Calculated properties

Formula & Symmetry & Method & Width of the photon-energy range with hyperbolic dispersion [eV] & Mean imaginary dielectric constant ε₂ due to interband transitions at wavelengths of 800 to 2500 nm \\
\hline
Ti3Au4Al & I4/mmm, #139 & DFT-r2SCAN & 0.00 & 32 \\